AlScZn (Immm, #71) was studied in r²SCAN, where its DOS(EF) equals 0.57 per eV per atom. Within r²SCAN, FeGe3La (Cmmm, #65) is found to have a DOS(EF) of 0.37 per eV per atom. Within r²SCAN, Sc3Pd2Au3 (P-62m) is found to have a DOS(EF) of 0.68 per eV per atom. Y4CSeS2 (P2/m) was studied in r²SCAN, where its DOS(EF) equals 0.29 per eV per atom. Within r²SCAN, Ag5AuIn2 (Pbam, #55) is found to have a DOS(EF) of 0.27 per eV per atom. Within r²SCAN, Sc5NiZn4 (P4/mmm) is found to have a DOS(EF) of 0.71 per eV per atom. Within r²SCAN, Mn2Pt9Zr (P4/mmm, #123) is found to have a DOS(EF) of 0.73 per eV per atom. Au2Ba6P (Pnnm, #58) was studied in r²SCAN, where its DOS(EF) equals 0.82 per eV per atom. Co2Ga2Mg (P4/mbm, #127) was studied in r²SCAN, where its DOS(EF) equals 0.31 per eV per atom. Mn5P3Sr (Cmcm, #63) was studied in r²SCAN, where its DOS(EF) equals 0.35 per eV per atom. Ge3Pt5Sr2 (Ibam, #72) was studied in r²SCAN, where its DOS(EF) equals 0.39 per eV per atom. Bi4GeLa5 (I4/m, #87) was studied in r2SCAN+rVV10, where its DOS(EF) equals 0.55 per eV per atom. Within r²SCAN, hcp Tb (P63/mmc) is found to have a DOS(EF) of 1.19 per eV per atom. Within r²SCAN, Nb6GaGe (Pm-3) is found to have a DOS(EF) of 1.47 per eV per atom. La2Ag (I4/mmm) was studied in r²SCAN, where its DOS(EF) equals 0.98 per eV per atom. Within r²SCAN, CoGaHfPd (F-43m, #216) is found to have a DOS(EF) of 0.33 per eV per atom. Within r²SCAN, LaNSnY2 (P4/mmm, #123) is found to have a DOS(EF) of 0.65 per eV per atom. Within r²SCAN, Nb2Pt3Ru3 (Pmmm, #47) is found to have a DOS(EF) of 0.44 per eV per atom. Within r²SCAN, PtRu (Pmmn, #59) is found to have a DOS(EF) of 0.86 per eV per atom. IrPt (R-3m) was studied in r²SCAN, where its DOS(EF) equals 1.24 per eV per atom. Within r²SCAN, AgGa5Zn8 (I-4, #82) is found to have a DOS(EF) of 0.27 per eV per atom. Within r2SCAN+U+rVV10, Cl6F2Ni (C2/m, #12) is found to have a DOS(EF) of 0.29 per eV per atom. Within r²SCAN, TaFeCo (Imma) is found to have a DOS(EF) of 1.13 per eV per atom. P4Rh4Zr3 (Immm, #71) was studied in r²SCAN, where its DOS(EF) equals 0.41 per eV per atom.